DFT results

With DFT (r2SCAN), we obtain for BaIrTe2 (P4/nmm) a ρ_calc of 7.97 g/cc, an atomization energy per atom of 4.39 eV atom⁻¹ and an electronic density of states at the Fermi level N(EF) of 0.465 per eV per atom. With DFT (r2SCAN), we obtain for VFe6Si6 (Immm) a ρ_calc of 5.83 g/cc, an energy relative to competing phases of 71 meV atom⁻¹, an atomization energy per atom of 4.91 eV atom⁻¹ and an electronic density of states at the Fermi level N(EF) of 0.54 per eV per atom. With DFT (r2SCAN), we obtain for Gd2MgO2Se2 (R-3m) a ρ_calc of 6.69 g/cc and an atomization energy per atom of 5.73 eV atom⁻¹. With DFT (r2SCAN), we obtain for MgBe4N3 (P-31m) a ρ_calc of 2.78 g/cc and an atomization energy per atom of 4.82 eV atom⁻¹. Calculations on Sc6Nb2C7 (Fm-3m) with DFT (r2SCAN) yield a ρ_calc of 4.63 g/cc, an energy relative to competing phases of 34 meV atom⁻¹, an atomization energy per atom of 6.69 eV atom⁻¹ and an electronic density of states at the Fermi level N(EF) of 0.26 per eV per atom. Calculations on SrPbTe2 (P-3m1) with r²SCAN+rVV10 yield a ρ_calc of 6.40 g/cc, an energy relative to competing phases of 12 meV atom⁻¹ and an atomization energy per atom of 3.77 eV atom⁻¹. Calculations on Ta3Co2Hg2 (I4/mmm) with DFT (r2SCAN) yield a ρ_calc of 15.00 g/cc, an energy relative to competing phases of 189 meV atom⁻¹, an atomization energy per atom of 4.84 eV atom⁻¹ and an electronic density of states at the Fermi level N(EF) of 0.54 per eV per atom. With r²SCAN+rVV10, we obtain for Rb2Nb25Sb6Te4I2 (P-4m2) a ρ_calc of 7.32 g/cc, an atomization energy per atom of 5.59 eV atom⁻¹ and an electronic density of states at the Fermi level N(EF) of 0.456 per eV per atom. Calculations on Ta3Re (Immm) with DFT (r2SCAN) yield a ρ_calc of 17.79 g/cc, an energy relative to competing phases of 16 meV atom⁻¹, an atomization energy per atom of 8.15 eV atom⁻¹ and an electronic density of states at the Fermi level N(EF) of 0.65 per eV per atom. Calculations on Ni2Sn (P63/mmc) with DFT (PBEsol) yield a ρ_calc of 9.72 g/cc, an energy relative to competing phases of 77 meV atom⁻¹ and an electronic density of states at the Fermi level N(EF) of 0.62 per eV per atom. With r²SCAN+D4, we obtain for Hf2Te11 (C2/m) a ρ_calc of 6.68 g/cc, an energy relative to competing phases of 2 meV atom⁻¹ and an electronic density of states at the Fermi level N(EF) of 0.02 per eV per atom. With DFT (r2SCAN), we obtain for SrBeGeO4 (Cc) a ρ_calc of 4.36 g/cc, an energy relative to competing phases of 15 meV atom⁻¹ and an atomization energy per atom of 5.59 eV atom⁻¹. Calculations on Rb2Y3BO4N2 (R-3m) with DFT (r2SCAN) yield a ρ_calc of 4.64 g/cc, an energy relative to competing phases of 36 meV atom⁻¹ and an atomization energy per atom of 5.91 eV atom⁻¹. Calculations on Y3Zr2PbSn2 (Cmcm) with DFT (r2SCAN) yield a ρ_calc of 7.09 g/cc, an energy relative to competing phases of 22 meV atom⁻¹, an atomization energy per atom of 4.85 eV atom⁻¹ and an electronic density of states at the Fermi level N(EF) of 0.65 per eV per atom. Calculations on ordered Sn0.5Ge0.5O2 (Pbcn) with DFT (r2SCAN) yield a ρ_calc of 6.69 g/cc, an energy relative to competing phases of 3 meV atom⁻¹ and an atomization energy per atom of 4.92 eV atom⁻¹. With DFT (r2SCAN), we obtain for Pt5Zn3 (Cmmm) a ρ_calc of 16.76 g/cc, an energy relative to competing phases of 1 meV atom⁻¹, an atomization energy per atom of 4.60 eV atom⁻¹ and an electronic density of states at the Fermi level N(EF) of 0.52 per eV per atom.